{"formula": "rutile MnF2", "sg": "P42/mnm", "case": "Fe substituting for Mn, 1 in 8", "xc": "DFT (PBEsol)", "energy of substitution [eV]": 1.19}
{"formula": "Cu2AlGaSe4", "sg": "I-4", "case": "Te substituting for Se, 1 in 16", "xc": "PET-OMat-S (machine-learned potential)", "energy of substitution [eV]": 0.62}
{"formula": "WMo3Ge4Si4", "sg": "P4mm", "case": "As substituting for Si (next to 3 Ge, 3 Mo, 2 Si and 2 W), 1 in 8", "xc": "DFT (PBE)", "energy of substitution [eV]": 0.80}
{"formula": "NiZnAl₄", "sg": "#97", "case": "Fe-on-Ni substitution, substitution level 1/4", "xc": "DFT-LDA", "remark": "doubtful: it includes the strain energy of another functional's geometry", "energy of substitution [eV]": 0.58}
{"formula": "half-Heusler ScPtSb", "case": "Au-on-Pt substitution, substitution level 1/8", "xc": "DFT (PBEsol)", "energy of substitution [eV]": 1.90}
{"formula": "AlBN₂", "sg": "#160", "case": "Si-on-N substitution (site 4 of 4), substitution level 1/16", "xc": "DFT (PBE)", "energy of substitution [eV]": 5.60}
{"formula": "IGZO", "sg": "#160", "case": "Al-on-Zn substitution, substitution level 1/7", "xc": "DFT (PBE)", "energy of substitution [eV]": -3.15}
{"formula": "Zr₃TiSi₄", "sg": "#6", "case": "In-on-Si substitution (site 2 of 4), substitution level 1/16", "xc": "DFT-LDA", "remark": "doubtful: it includes the strain energy of another functional's geometry", "energy of substitution [eV]": 1.99}
{"formula": "BiSbTe₃", "case": "Pb-on-Bi substitution in a sheet, substitution level 1/4", "xc": "DFT (PBE)", "remark": "doubtful: it includes the strain energy of another functional's geometry", "energy of substitution [eV]": 0.35}
{"formula": "beryllium iodide", "sg": "#15", "case": "Li-on-Be substitution, substitution level 1/10", "xc": "PBE+D3(BJ)", "energy of substitution [eV]": -0.09}
{"formula": "TaNbRu₂", "sg": "#123", "case": "Zr-on-Ta substitution, substitution level 1/8", "xc": "PET-MAD-S 1.6 (machine-learned potential)", "energy of substitution [eV]": -0.35}
{"formula": "Mg4TeSe3", "sg": "P-43m", "case": "As substituting for Se, 1 in 12", "xc": "DFT-LDA", "energy of substitution [eV]": 2.89}
{"formula": "beta-Li3PO4", "sg": "Pmn21", "case": "S substituting for O (site 2 of 3), 1 in 16", "xc": "LAK", "remark": "doubtful: it includes the strain energy of another functional's geometry", "energy of substitution [eV]": 4.01}
{"formula": "Ge₃Si", "sg": "#12", "case": "In-on-Si substitution, biaxial ε∥ = +1% on (112̄0), doping level 1/8", "xc": "DFT (PBE)", "remark": "doubtful: it includes the strain energy of another functional's geometry", "energy of substitution [eV]": 0.84}
{"formula": "Mg₃SSeTe", "sg": "#156", "case": "Cd-on-Mg substitution (next to 1 S and 3 Se), substitution level 1/12", "xc": "MACE-MPA-0 (machine-learned potential)", "energy of substitution [eV]": 1.37}
{"formula": "LuIn₂GaO₆", "sg": "#146", "case": "N-on-O substitution (site 1 of 2), substitution level 1/24", "xc": "r2SCAN meta-GGA", "remark": "doubtful: it includes the strain energy of another functional's geometry", "energy of substitution [eV]": 4.86}
{"formula": "Mg₄Zn₃O₇", "sg": "#12", "case": "N-on-O substitution (site 4 of 4), substitution level 1/21", "xc": "r2SCAN meta-GGA", "remark": "doubtful: it includes the strain energy of another functional's geometry", "energy of substitution [eV]": 5.30}
{"formula": "SnSiO4", "sg": "Cmmm", "case": "Sb substituting for Sn, 1 in 4", "xc": "MS2", "remark": "doubtful: it includes the strain energy of another functional's geometry", "energy of substitution [eV]": 2.51}
{"formula": "MgHgSeTe", "sg": "R3m", "case": "Sb substituting for Se, 1 in 7", "xc": "r²SCAN+SOC", "remark": "doubtful: it includes the strain energy of another functional's geometry", "energy of substitution [eV]": 2.34}
{"formula": "MgZn₃O₄", "sg": "#156", "case": "Al-on-Zn substitution (site 2 of 3), biaxial ε∥ = -2% on (0001), doping level 1/12", "xc": "DFT (PBEsol)", "remark": "doubtful", "energy of substitution [eV]": -2.71}
{"formula": "ZrTi2PdSi4", "sg": "Pm", "case": "Co substituting for Pd, 1 in 4", "xc": "DFT (PBE)", "energy of substitution [eV]": 0.12}
{"formula": "Ga5AlN6", "sg": "R3", "case": "P substituting for N (site 2 of 4), 1 in 24", "xc": "DFT (PBEsol)", "energy of substitution [eV]": 2.41}
{"formula": "Mg₃Sc", "sg": "#221", "case": "Cd-on-Mg substitution, substitution level 1/24", "xc": "PET-OMAD-S (machine-learned potential)", "energy of substitution [eV]": -0.43}
{"formula": "Si₃C₂Ge", "sg": "#4", "case": "As-on-Ge substitution, substitution level 1/4", "xc": "DFT (PBEsol)", "energy of substitution [eV]": 0.21}
{"formula": "Tl3AsS3", "sg": "R3m", "case": "Se substituting for As, 1 in 4", "xc": "DFT (PBEsol)", "energy of substitution [eV]": 1.32}
{"formula": "C11b tungsten disilicide", "case": "Hf-on-W substitution, substitution level 1/9", "xc": "MACE-MPA-0 (machine-learned potential)", "energy of substitution [eV]": 0.30}
{"formula": "cinnabar mercuric telluride", "case": "I-on-Te substitution, biaxial ε∥ = +2.25% on (0001), doping level 1/12", "xc": "PET-OMat-S (machine-learned potential)", "energy of substitution [eV]": -0.20}
{"formula": "Mg₃ZnO₄", "sg": "#25", "case": "Cl-on-O substitution (site 4 of 4), substitution level 1/16", "xc": "PW91", "remark": "doubtful: it includes the strain energy of another functional's geometry", "energy of substitution [eV]": 4.10}
{"formula": "SnGe5Si2", "sg": "P3m1", "case": "As substituting for Sn, 1 in 4", "xc": "PET-OMAD-S (machine-learned potential)", "energy of substitution [eV]": 0.01}
{"formula": "cobalt disilicide", "sg": "#139", "case": "Ge-on-Si substitution, biaxial ε∥ = +1% on (001), doping level 1/16", "xc": "DFT (PBEsol)", "energy of substitution [eV]": 0.71}
{"formula": "CuPt-ordered Ga₂AsSb", "sg": "#160", "case": "Ge-on-As substitution, substitution level 1/7", "xc": "DFT-LDA", "remark": "doubtful: it includes the strain energy of another functional's geometry", "energy of substitution [eV]": 0.66}
{"formula": "Ni₁₂Al₂BiSb", "sg": "#42", "case": "Zn-on-Al substitution, substitution level 1/4", "xc": "rev-vdW-DF2", "remark": "doubtful: it includes the strain energy of another functional's geometry", "energy of substitution [eV]": 1.12}